Simulation summary

ScNbSi4(010) surface (space group Amm2, orthorhombic) (7.3 Å slab) was studied in DFT-LDA, where its work function equals 4.67 eV.
A sheet of TaWSe4 (space group C2/m) (1 layer) was studied in r2SCAN+D3(BJ)-ATM, where its work function equals 5.43 eV.
Within GGA-PBEsol, CoCuSi2(100) surface (space group Pmn2_1, orthorhombic) (6.8 Å slab) is found to have a work function of 4.84 eV.
A (0001)-oriented film of NbC (with a thickness of about 9 Å) was studied in GGA-PBE, where its work function equals 3.53 eV.
Within vdW-DF-C09, ordered Ta0.8Nb0.2C(100) surface (space group C2/m, monoclinic) (9.1 Å slab) is found to have a work function of 4.05 eV.
Within GGA-PBE, FeNiB2(010) surface (space group Amm2, orthorhombic) (7.3 Å slab) is found to have a work function of 4.68 eV.
Within RPBE, CrB-type CaSi(001) surface (space group Cmcm, orthorhombic) (3.9 Å slab) is found to have a work function of 2.71 eV.
Within GGA-PBE, rhombohedral Sb(10-11) surface (space group R-3m, rhombohedral) (10.8 Å slab) is found to have a work function of 4.51 eV. Experiment gives Sb (rhombohedral, R-3m) a work function of 4.6 eV.
CaPd2As2(100) surface (space group I4/mmm, tetragonal) (6.4 Å slab) was studied in DFT-LDA (remark: doubtful), where its work function equals 4.26 eV.
Within GGA-PBE, a sheet of TiSSe (remark: doubtful) is found to have a work function of 5.37 eV.
SrPtIn2(001) surface (space group Cmcm, orthorhombic) (11.8 Å slab) was studied in GGA-PBEsol, where its work function equals 3.94 eV.
RhPd2(0001) surface (space group P-3m1, trigonal) (20.2 Å slab) was studied in r²SCAN, where its work function equals 5.06 eV.
rock-salt HfN(001) surface (9.0 Å slab) was studied in GGA-PBE, where its work function equals 2.03 eV. In experiments on HfN (Fm-3m), the work function is 3.7 eV.
Within GGA-PBE, CoAg(11-20) surface (space group R-3m, rhombohedral) (8.1 Å slab) is found to have a work function of 4.14 eV.
Within GGA-PBEsol, PdPtSn8(100) surface (space group C222, orthorhombic) (9.6 Å slab) is found to have a work function of 4.32 eV.
PtPdGeSi(100) surface (space group Pmn2_1, orthorhombic) (5.3 Å slab) was studied in PW91, where its work function equals 4.66 eV.
ordered W0.5Mo0.5(010) surface (space group Cmmm, orthorhombic) (9.0 Å slab) was studied in GGA-PBE, where its work function equals 4.74 eV.
A 2D slab of HfVS4 (space group P2/m, monoclinic) (2L) was studied in DFT-LDA, where its work function equals 5.99 eV.
Within GGA-PBE, a (11-20)-oriented film of NbN (~9 Å thick, outermost Nb replaced by Ga) is found to have a work function of 4.51 eV.
HfSe(11-20) surface (space group P-6m2, hexagonal) (8.7 Å slab) was studied in DFT-LDA, where its work function equals 3.86 eV.
C40 HfSn2(0001) surface (7.6 Å slab) was studied in r²SCAN, where its work function equals 4.03 eV.
The (110) surface of HfZrN2 (space group P4/mmm) (6.8 Å film) was studied in GGA-PBEsol, where its work function equals 2.34 eV.
Within GGA-PBE, SnSi4CGe4(100) surface (space group Imm2, orthorhombic) (5.7 Å slab) is found to have a work function of 4.52 eV.
MnP-type NiGe(100) surface (10.6 Å slab) was studied in DFT-LDA, where its work function equals 4.87 eV.
MgIn5(10-10) surface (space group P-62m, hexagonal) (5.0 Å slab) was studied in GGA-PBE, where its work function equals 4.00 eV.
The (110) surface of PtAl (space group P4/mmm) (13.5 Å film) was studied in DFT-LDA, where its work function equals 4.94 eV.
Within PBE+D2, the (100) surface of TiMo (space group Cmmm) (11.1 Å film) is found to have a work function of 3.69 eV.
Within r²SCAN, TaWMo(100) surface (space group Fmm2, orthorhombic) (7.9 Å slab) is found to have a work function of 4.05 eV.
Within GGA-PBE, the (100) surface of Li2Au5 (space group C2/m) (4.7 Å film) is found to have a work function of 4.92 eV.
Within DFT-LDA, the (001) surface of ZrSi2 (space group Cmcm) (9.2 Å film) is found to have a work function of 4.54 eV. Experiment gives ZrSi2 (Cmcm) a work function of 3.95 eV.
The (001) surface of ThRu2B2 (space group Fddd) (5.0 Å film) was studied in r2SCAN+SOC, where its work function equals 3.15 eV.
Sb_Se (site 3 of 3) in a sheet of As2Se3 (1 out of 18) was studied in GGA-PBE (remark: doubtful), where its work function equals 5.01 eV.